crystal	system	method	remark	result
α-cristobalite SiO2(101) slab with 4.9 single Si–OH groups per square nanometer of surface	reaction O-Zr(NEtMe)3* + H2O + H2O → O-Zr(NEtMe)2(OH)* + HNEtMe + H2O (co-reactant's ligand exchange; following O-H* + Zr(NEtMe)4 → O-Zr(NEtMe)3* + HNEtMe; the grafted Zr is bonded to one O and one OH of the surface), 1.63 nm² surface cell	r2SCAN+rVV10	other bonds change too	transition-state ν_imag (lower bound) 661 1/cm
H-Ge(110) surface with each top Ge atom singly terminated	etch step (*Ge)(*GeH)2Ge(OH) + H2O(g) + NH3(g) → (*GeH)2Ge(OH)2 + *GeH + NH3(g) (H2O breaking the Ge-Ge back bond, with NH3 as the proton's relay), 1.36 nm² supercell	r2SCAN+rVV10	the saddle covers only a later part of the step	transition-state imaginary frequency ν‡ (lower limit) 836 1/cm
hydroxylated HfO2(001) of the monoclinic phase, with 7.6 bridging OH groups per nm²	reaction O-Zr(NMe2)3* + H2O → O-Zr(NMe2)2(OH)* + HNMe2 (co-reactant's ligand exchange; following O-H* + Zr(NMe2)4 → O-Zr(NMe2)3* + HNMe2; the grafted Zr is bonded to two O and one OH of the surface), 1.06 nm² surface cell	r2SCAN+rVV10	so low a frequency is only rough	transition-state ν_imag (lower bound) 128 1/cm